We ran scalar-relativistic MP2 on the magnesium–gallium neutral-atom pair in isolation (collision: head-on, energy: CM frame, electronic state: lowest found) (remark: not checked against measurements) and found that its distance of closest approach (at 1 eV) is 2.112 Å, its distance of closest approach (at 3 eV) is 1.861 Å, its distance of closest approach (at 10 eV) is 1.494 Å, its distance of closest approach (at 30 eV) is 1.172 Å, its distance of closest approach (at 100 eV) is 0.890 Å and its distance of closest approach (at 300 eV) is 0.675 Å. When the rhodium–bismuth neutral-atom pair in isolation (collision: head-on, energy: CM frame, electronic state: lowest found) is calculated with scalar-relativistic Hartree-Fock (remark: not checked against measurements; lacks spin-orbit coupling, which matters here), the distance of closest approach (at 1 eV) is 2.301 Å, the distance of closest approach (at 3 eV) is 2.109 Å, the distance of closest approach (at 10 eV) is 1.836 Å, the distance of closest approach (at 30 eV) is 1.577 Å and the distance of closest approach (at 100 eV) is 1.283 Å. We ran scalar-relativistic MP2 on the nickel–rubidium neutral-atom pair in isolation (collision: head-on, energy: CM frame, electronic state: lowest found) (remark: not checked against measurements) and found that its distance of closest approach (at 30 eV) is 1.249 Å, its distance of closest approach (at 100 eV) is 1.007 Å, its distance of closest approach (at 300 eV) is 0.800 Å, its distance of closest approach (at 1000 eV) is 0.588 Å and its distance of closest approach (at 3000 eV) is 0.4083 Å. When the phosphorus–potassium neutral-atom pair in isolation (collision: head-on, energy: CM frame, electronic state: lowest found) is calculated with scalar-relativistic CCSD(T) (remark: not checked against measurements), the distance of closest approach (at 1 eV) is 2.157 Å, the distance of closest approach (at 3 eV) is 1.888 Å, the distance of closest approach (at 10 eV) is 1.521 Å, the distance of closest approach (at 30 eV) is 1.238 Å, the distance of closest approach (at 100 eV) is 0.959 Å and the distance of closest approach (at 300 eV) is 0.679 Å. When the hydrogen–osmium neutral-atom pair in isolation (collision: head-on, energy: CM frame, electronic state: lowest found) is calculated with scalar-relativistic CCSD(T) (remark: not checked against measurements), the distance of closest approach (at 300 eV) is 0.3718 Å and the distance of closest approach (at 1000 eV) is 0.2237 Å. When an isolated pair of neutral Zn and Kr atoms (lowest electronic state found, head-on collision, by centre-of-mass energy) is calculated with scalar-relativistic Hartree-Fock (remark: not checked against measurements), the distance of closest approach (at 1000 eV) is 0.596 Å and the distance of closest approach (at 3000 eV) is 0.4141 Å. We ran scalar-relativistic r2SCAN on an isolated pair of neutral Co and Ru atoms (lowest electronic state found, head-on collision, by centre-of-mass energy) (remark: not checked against measurements) and found that its distance of closest approach (at 1000 eV) is 0.601 Å and its distance of closest approach (at 3000 eV) is 0.4252 Å. We ran scalar-relativistic ωB97M-V on the neon–selenium neutral-atom pair in isolation (collision: head-on, energy: CM frame, electronic state: lowest found) (remark: not checked against measurements) and found that its distance of closest approach (at 1 eV) is 2.134 Å, its distance of closest approach (at 3 eV) is 1.723 Å, its distance of closest approach (at 10 eV) is 1.369 Å, its distance of closest approach (at 30 eV) is 1.115 Å, its distance of closest approach (at 100 eV) is 0.870 Å and its distance of closest approach (at 300 eV) is 0.660 Å. When the titanium–zinc neutral-atom pair in isolation (collision: head-on, energy: CM frame, electronic state: lowest found) is calculated with scalar-relativistic LDA (remark: not checked against measurements), the distance of closest approach (at 1 eV) is 1.908 Å, the distance of closest approach (at 3 eV) is 1.743 Å, the distance of closest approach (at 10 eV) is 1.488 Å, the distance of closest approach (at 30 eV) is 1.228 Å, the distance of closest approach (at 100 eV) is 0.959 Å and the distance of closest approach (at 300 eV) is 0.725 Å. When the chlorine–iridium neutral-atom pair in isolation (collision: head-on, energy: CM frame, electronic state: lowest found) is calculated with scalar-relativistic LDA (remark: not checked against measurements; lacks spin-orbit coupling, which matters here), the distance of closest approach (at 1 eV) is 1.606 Å, the distance of closest approach (at 3 eV) is 1.557 Å, the distance of closest approach (at 10 eV) is 1.444 Å, the distance of closest approach (at 30 eV) is 1.276 Å and the distance of closest approach (at 100 eV) is 1.047 Å. We ran scalar-relativistic PBE0 on the silicon–cadmium neutral-atom pair in isolation (collision: head-on, energy: CM frame, electronic state: lowest found) (remark: not checked against measurements) and found that its distance of closest approach (at 1 eV) is 1.971 Å, its distance of closest approach (at 3 eV) is 1.815 Å, its distance of closest approach (at 10 eV) is 1.563 Å, its distance of closest approach (at 30 eV) is 1.294 Å, its distance of closest approach (at 100 eV) is 1.015 Å and its distance of closest approach (at 300 eV) is 0.786 Å. When the molybdenum–lanthanum neutral-atom pair in isolation (collision: head-on, energy: CM frame, electronic state: lowest found) is calculated with scalar-relativistic ωB97M-V (remark: not checked against measurements), the distance of closest approach (at 1000 eV) is 0.711 Å and the distance of closest approach (at 3000 eV) is 0.513 Å. When the niobium–barium neutral-atom pair in isolation (collision: head-on, energy: CM frame, electronic state: lowest found) is calculated with scalar-relativistic PBE0 (remark: not checked against measurements), the distance of closest approach (at 1 eV) is 2.124 Å, the distance of closest approach (at 3 eV) is 1.981 Å, the distance of closest approach (at 10 eV) is 1.773 Å, the distance of closest approach (at 30 eV) is 1.537 Å, the distance of closest approach (at 100 eV) is 1.248 Å and the distance of closest approach (at 300 eV) is 0.976 Å. When the vanadium–strontium neutral-atom pair in isolation (collision: head-on, energy: CM frame, electronic state: lowest found) is calculated with scalar-relativistic r2SCAN (remark: not checked against measurements), the distance of closest approach (at 1000 eV) is 0.570 Å and the distance of closest approach (at 3000 eV) is 0.3924 Å. When the sulfur–mercury neutral-atom pair in isolation (collision: head-on, energy: CM frame, electronic state: lowest found) is calculated with scalar-relativistic MP2 (remark: not checked against measurements), the distance of closest approach (at 1 eV) is 1.886 Å, the distance of closest approach (at 3 eV) is 1.764 Å, the distance of closest approach (at 10 eV) is 1.567 Å, the distance of closest approach (at 30 eV) is 1.341 Å, the distance of closest approach (at 100 eV) is 1.073 Å and the distance of closest approach (at 300 eV) is 0.843 Å. When the cobalt–indium neutral-atom pair in isolation (collision: head-on, energy: CM frame, electronic state: lowest found) is calculated with scalar-relativistic Hartree-Fock (remark: not checked against measurements), the distance of closest approach (at 3000 eV) is 0.4411 Å.